1. Cd5HgO6 (C2/m): SevenNet-0+D3(BJ) (machine-learned potential) mixing enthalpy with respect to C2/c HgO and C2/c CdO 18.00 meV atom⁻¹
2. VMo2 (C2/m), (001) surface plane, 8.7 Å slab: DFT (LDA) work function Φ 5.05 eV
3. Pt2SSe3 (P21/m), sheet, 1 layer: r2SCAN+D3(BJ) cleavage energy 0.43 J m-2
4. In6AlN7 (R3m), Al-site Ga, sublattice concentration 1/4: GAM calculated E_gap (HOMO-LUMO) 0.040 eV
5. K2Pb2AsSb (P3m1), neutral Sb on the Pb site (next to 3 Sb), supercell size: 24 atoms: DFT-PBEsol calculated E_gap (HOMO-LUMO) 0.000 eV
6. Al4PAsSb2 (P3m1), (11-20) surface plane, 8.3 Å slab: DFT-r2SCAN surface energy γ 0.57 J m-2
7. Mg9In4 (I4/m), Mg-site Au (site 3 of 3), sublattice concentration 1/27: DFT-HSE06 electronic DOS in a window of about ±0.4 eV centered on the Fermi energy 0.337 states/eV per atom
8. La5Ga2 (C2/c): DFT-r2SCAN cell length a 10.61 angstrom, cell length b 15.29 angstrom, cell parameter along the c axis 6.829 angstrom